DFT results

When Cu_3 on Si(100)-(2×1) fully terminated by H at one H per dimer atom (best structure from the search, no reaction with the substrate) is calculated with r²SCAN+rVV10 (remark: this method missed its lab check; an atom lies within the surface; includes the cost of raising sunken adatoms to the surface; rests on an intact structure that is metastable against reacting with the surface; the flat form isn't level), the cluster binding energy per atom vs. separated adatoms on the surface (positive = bound) is 0.41 eV and the adatom detachment energy (one atom, final state an isolated adatom) is 0.62 eV.

When a 3-atom Ta cluster on the bare TiN(100) surface (best structure from the search, no reaction with the substrate) is calculated with PBEsol (remark: the same calculation in r2SCAN+rVV10 missed its lab check), the cluster binding energy per atom vs. separated adatoms on the surface (positive = bound) is 1.73 eV, the adatom detachment energy (one atom, final state an isolated adatom) is 2.39 eV, the energy per atom above the bulk-metal reference is 2.48 eV and the Eb = (E_slab + n E_atom − E_cluster/slab)/n is 6.46 eV.